When a-Al2O3 with a crystalline CrRu overlayer, interfacial oxygen 7 nm⁻² is calculated with r2SCAN (remark: a learned potential made the glass; this method failed its lab check), the WF_eff is 5.181 eV.

We ran r2SCAN on a-Al2O3 with a Mo3Hf overlayer (remark: a learned potential made the glass; this method failed a lab check: effective work function on HfO₂) and found that its WF_eff is 3.912 eV.